compound & case & functional & remark & result \\
\hline
single oxygen vacancy with an added NH unit near the amorphous Al$_2$O$_3$/amorphous InGaZnO$_4$ heterointerface & 0.4 Å into the amorphous Al2O3 from interface 2 & HSE06 hybrid DFT & one site in one model; a metastable level; the passivant doesn't stay bonded at the defect; this method missed its lab check & +2/+1 trap level above the valence band edge of amorphous InGaZnO$_4$ 1.62 eV; +1/0 trap level above the valence band edge of amorphous InGaZnO$_4$ 1.31 eV \\
oxygen interstitial near the heterointerface of an amorphous SiO$_2$ film on amorphous InGaZnO$_4$ & 0.4 Å into the amorphous InGaZnO4 from interface 2, bonded to 1 O + 1 Si at charge +1, bonded to 1 Si + 1 Zn at charge -2 & HISS & one site in one model; the defect moves or rebonds away from this site; the same calculation in HSE06 missed its lab check & +1/0 trap level above the valence band edge of amorphous InGaZnO$_4$ 1.13 eV \\